First-principles data

## ScYS3 (R3c)
r2SCAN results
hole mass (harmonic mean over directions): 0.569 m_e

## BaPtH4 (Immm)
PBEsol results
hole mass (harmonic mean over directions): 0.525 m_e
shear modulus (Hill average): 14.83 GPa
Young's modulus (Hill average): 39.38 GPa
Poisson's ratio (Hill average): 0.328
longitudinal speed of sound in a polycrystal: 2.906 km/s

## zinc silicon nitride (R-3m)
LDA results
hole mass (harmonic mean over directions): 0.671 m_e
shear modulus (Hill average): 145.2 GPa
Young's modulus (Hill average): 368.3 GPa
elastic constant C11: 580.6 GPa
elastic constant C12: 133.7 GPa

## CuAgB2O4 (C2)
LDA results
hole mass (harmonic mean over directions): 2.139 m_e

## Br3F (Cmc21)
rVV10 results
hole mass (harmonic mean over directions): 2.073 m_e

## Ag2WSe4 (I-42m)
BEEF-vdW results
remark: doubtful: it relaxed to a cell whose proportions differ from the given one's by over 8%
hole mass (harmonic mean over directions): 0.799 m_e
shear modulus (Hill average): 7.43 GPa
Young's modulus (Hill average): 18.26 GPa
elastic constant C11: 45.75 GPa
elastic constant C12: 7.20 GPa

## SrZrPb2O7 (C2)
r2SCAN results
hole mass (harmonic mean over directions): 1.967 m_e

## Sb3GaSe2S2Te2 (Cm)
HLE17 results
hole mass (harmonic mean over directions): 0.558 m_e

## Ba5SSe4 (Immm)
r2SCAN+D3(BJ)+SOC results
hole mass (harmonic mean over directions): 0.531 m_e

## YNbS4 (P2/c)
vdW-DF2 results
hole mass (harmonic mean over directions): 0.471 m_e

## BaPb2F6 (Immm)
PBEsol results
remark: doubtful
hole mass (harmonic mean over directions): 2.988 m_e

## CaY2F8 (C2/m)
PBEsol results
remark: doubtful
hole mass (harmonic mean over directions): 6.287 m_e

## Sn4PbGeS2Te4 (Cm)
LDA results
remark: doubtful: the gap is so narrow that the bands may be inverted
hole mass (harmonic mean over directions): 0.102 m_e

## MgScAlS4 (Imma)
r2SCAN results
hole mass (harmonic mean over directions): 0.582 m_e

## CaFeOS (Cmc21)
r2SCAN results
remark: doubtful
hole mass (harmonic mean over directions): 3.903 m_e

## BaHN (I4mm)
optB88-vdW results
hole mass (harmonic mean over directions): 0.707 m_e
shear modulus (Hill average): 22.02 GPa
Young's modulus (Hill average): 57.50 GPa
elastic constant C11: 96.80 GPa
elastic constant C12: 24.08 GPa

## GaAl4P4N (P1)
r2SCAN results
hole mass (harmonic mean over directions): 0.461 m_e
highest zone-centre vibration of the computed cell: 617.1 cm⁻¹
energy of mixing from GaAl4P5 and GaAl4N5 in the I-4 structure: 98.09 meV/atom

## silver(I) cyanide (P6mm)
optB88-vdW results
hole mass (harmonic mean over directions): 1.418 m_e
elastic constant C11: 27.01 GPa
elastic constant C12: 8.06 GPa
elastic constant C13: 5.90 GPa
elastic constant C33: 501.8 GPa

## Li2GaAlO4 (I-4)
LDA results
remark: doubtful
hole mass (harmonic mean over directions): 3.325 m_e

## LiCd2InTe2Se2 (Fmm2)
r2SCAN results
hole mass (harmonic mean over directions): 0.354 m_e
highest zone-centre vibration of the computed cell: 309.0 cm⁻¹
energy of mixing from LiCd2InTe4 and LiCd2InSe4 in the I-42m structure: 12.39 meV/atom

## Cs2SnCl4I2 (I4/mmm)
LDA results
remark: doubtful
hole mass (harmonic mean over directions): 0.913 m_e

## CaSnO2S (P4mm)
mTASK results
remark: doubtful
hole mass (harmonic mean over directions): 1.255 m_e

## In3Al2Ga2SbAs6 (Cm)
r2SCAN results
hole mass (harmonic mean over directions): 0.134 m_e
highest zone-centre vibration of the computed cell: 344.8 cm⁻¹
energy of mixing from In3Ga4SbAs6 and In3Al4SbAs6 in the Cm structure: -1.648 meV/atom

## Ag2CuNbTe4 (P-42m)
r2SCAN results
hole mass (harmonic mean over directions): 0.596 m_e